First-principles data

When an unsupported (101) nanosheet comprising 6 cationic layers of t-Hf$_{0.5}$Zr$_{0.5}$O$_2$ (P42/nmc) (Miller indices w.r.t. a = 3.6, b = 3.6, c = 5.2 Å, alternating Hf/Zr planes, clean, 1 V_O and 1 Mg_Hf per 45 Å², dopants in the outermost cation plane) is calculated with r2SCAN on r2SCAN+rVV10 geometries (remark: not checked against measurements; the doped film is only metastable), the Mg solution energy with rocksalt MgO as source and monoclinic HfO$_2$ as sink is 0.019 eV per Mg and the change in the vacuum level difference across the slab relative to the undoped slab (surface closer to the dopants minus surface farther away) is -0.19 eV.